DFT results

compound  case  method  electron affinity χ [eV]
AlHO2  sheet  HSEsol  1.8
SiV2MoO10  free-standing 2D crystal, uniaxially strained in-plane by +3%, normal to a shortest lattice vector  PBEsol  6.3